Calculated properties

- BAs in P6₃/mmc, no. 194, sheet, 4 layers: rev-vdW-DF2 ionization energy 5.2 eV